| crystal | case | theory | remark | result |
|---|---|---|---|---|
| 5-atom Al cluster on the TiN(111) surface terminated with a monolayer of O substituting for the next N layer | lowest-energy geometry found, no chemical reaction with the support | r2SCAN+rVV10 | this method missed its lab check; a larger cell may hold a lower, longer shape; an idealized termination | binding energy per atom against isolated adatoms (positive if bound) -0.23 eV; energy to detach one atom as an isolated adatom -0.59 eV; energy per atom relative to the bulk metal 0.23 eV; binding energy per atom against free atoms (positive if bound) 3.50 eV; energy to split into adsorbed clusters of 3 and 2 atoms 0.03 eV |
| cluster of 6 Cu atoms on the 2×1-reconstructed Si(100) surface with one H adsorbed on each dimer atom | lowest-energy geometry found, no chemical reaction with the support | r2SCAN+rVV10 | this method missed its lab check; an atom lies within the surface; includes the cost of raising sunken adatoms to the surface; rests on an intact structure that is metastable against reacting with the surface; the flat form isn't level | binding energy per atom against isolated adatoms (positive if bound) 0.64 eV; energy to detach one atom as an isolated adatom 0.84 eV |
| In_2 cluster adsorbed on the α-cristobalite SiO2(101) surface at a coverage of 4.9 single silanols/nm² | lowest-energy geometry found, no chemical reaction with the support | rev-vdW-DF2 | the same calculation in r2SCAN+rVV10 missed its lab check | binding energy per atom against isolated adatoms (positive if bound) 0.37 eV; energy to detach one atom as an isolated adatom 0.74 eV; binding energy per atom against free atoms (positive if bound) 0.98 eV |